First-principles data

Zr₂Al₃ (Fdd2), substitutional Ti impurity at the Zr site, 1/12 substitution
functional: hybrid DFT (HSE06)
ΔE_sub: 0.6 eV

Pd₂B(010) surface (Pnnm), 10.2 Å thin film
functional: r2SCAN+SOC
average DOS within approximately ±0.2 eV of the Fermi level: 0.274 states/eV per atom